DFT results

Compound & Symmetry & System & Method & Remark & Result \\
\hline
SrAl5 & F-43m & - & DFT-r2SCAN & - & volume 20.8 Å³ per atom \\
La$_{2}$Y$_{2}$PSbBi$_{2}$ & P2/m & -1.2% biaxial strain in the (100) plane & MS-PBEl & - & density of states within about 0.2 eV of the Fermi level 0.148 states/eV per atom \\
RbAu$_{3}$Te$_{2}$ & P-3m1 & - & WC & doubtful: it relaxed to a cell whose proportions differ from the given one's by over 8% & hole mass (harmonic mean over directions) 0.423 m_e; shear modulus (Hill average) 10.24 GPa; Young's modulus (Hill average) 26.21 GPa; elastic constant C11 40.67 GPa; elastic constant C12 21.71 GPa \\
Sc2V2O7 & C2/m & - & DFT-PBEsol & - & net moment 0.18 μB per atom \\
Ca$_{2}$NI & P6$_{3}$/mmc & at 1 GPa & DFT-PBEsol & - & static permittivity 14.3 \\
LaLu$_{2}$Ga$_{2}$ & I4/mmm & - & PET-OMat-S (machine-learned potential) & - & bulk modulus 54 GPa \\
NiAuIn$_{2}$ & P-3m1 & - & DFT-HSE06 & - & volume 19.8 Å³ per atom \\
ordered Sn$_{0.4}$Si$_{0.1}$Ge$_{0.5}$ & Imm2 & -3% biaxial strain in the (010) plane & MACE-MPA-0 (machine-learned potential) & - & volume 26.6 Å³ per atom \\
KNa3Se2 & P-4m2 & - & DFT-r2SCAN & - & mean lattice thermal conductivity at 300 K 1.016 W/(m K); lattice thermal conductivity across the c axis at 300 K 1.112 W/(m K); lattice thermal conductivity along the c axis at 300 K 0.825 W/(m K); mean lattice thermal conductivity at 300 K with a single isotope of each element 1.019 W/(m K) \\
NiIn$_{6}$ & P4/mmm & - & SevenNet-0 (machine-learned potential) & - & lowest optical phonon at the zone centre (negative if imaginary) -26.82 cm⁻¹ \\
CdHgIn$_{2}$F$_{10}$ & P-1 & - & DFT (LDA) & doubtful: it includes the strain energy of another functional's geometry & energy of formation -2.23 eV per atom \\
MgPb$_{2}$S$_{2}$Se & Immm & - & DFT-r2SCAN & - & volume 24.5 Å³ per atom \\
In$_{4}$PAsSb$_{2}$ & Pmm2 & -0.5% biaxial strain in the (001) plane & PET-OMat-S+D3(BJ) (machine-learned potential) & without LO-TO splitting & top optical phonon 279 cm⁻¹ \\
TiNbZn & Imm2 & on the lattice of TiNbAl & DFT (LDA) & - & density of states within about 0.2 eV of the Fermi level 0.759 states/eV per atom; mean Fermi velocity 3.343 10⁵ m/s \\
HfZr$_{2}$Ag & P4/mmm & - & DFT (LDA) & - & energy of formation -0.12 eV per atom \\
VCo3 & Pm-3m & - & DFT-PBEsol & - & lowest optical phonon at the zone centre (negative if imaginary) 210.5 cm⁻¹ \\
Pt$_{3}$Ge & I4/mcm & - & WC & - & calculated band gap 0.00 eV \\
LaYV$_{2}$O$_{8}$ & I-4m2 & at 9 GPa & DFT-r2SCAN & - & lowest optical phonon at the zone centre (negative if imaginary) -67.24 cm⁻¹; mean electronic relative permittivity 4.071; long-wavelength refractive index (mean over directions) 2.018; birefringence (extraordinary less ordinary index) 0.180 \\
Rb$_{2}$SCl$_{6}$ & Fm-3m & - & r²SCAN+SOC & - & volume 27.4 Å³ per atom \\
Ta2ZnAl & Amm2 & +2% biaxial strain in the (001) plane & BEEF-vdW & - & volume 17.0 Å³ per atom \\
TiRh$_{7}$ & Fm-3m & - & HSEsol & - & volume 13.3 Å³ per atom \\
WCo5 & P-62m & on the lattice of CuCo5 & DFT-PBEsol & - & lowest optical phonon at the zone centre (negative if imaginary) 154.9 cm⁻¹ \\
ZrPtSTe3 & Pm & - & HSE06+D3(BJ) & - & density of states within about 0.4 eV of the Fermi level 0.153 states/eV per atom \\
CaLa2TiO6 & R3 & - & DFT-r2SCAN & doubtful & mean electron mass 1.91 electron masses \\